Compound  Space group  Method  Remark  Magnetic moment [μ_B/atom]
AsTeTi  Immm  r2SCAN+rVV10  -  0.0
Fe2(C2O4)(HPO4)2·2H2O  P-1  r2SCAN+U+rVV10  -  0.0
TiSn(BO3)2  R-3  r²SCAN  -  0.0
AgBr2Cl  Cm  r²SCAN  -  0.0
Ta6Cu8Be15  Fm-3m  r²SCAN  -  0.0
Zn3P2S8  P-4n2  HSE  -  0.0
Nb21S8  I4/m  r²SCAN  -  0.0
C2CrTi  R-3m  r²SCAN  the magnetic order is undecided  0.4
In3S6Sc  I41/amd  r2SCANh  -  0.0
CdLiNaO2  P3m1  r²SCAN  -  0.0
Y3Pd  Pnma  r²SCAN  -  0.2
H8N2S5  P21/c  r2SCAN+rVV10  -  0.0
O8Sc2WZr  I-4  r²SCAN  -  0.0
C15 TaCo2  Fd-3m  r²SCAN  -  1.0
Sr3Ir2O7  P2/c  r²SCAN  -  0.0
InNaTe4Zn2  I-42m  r2SCAN+rVV10  -  0.0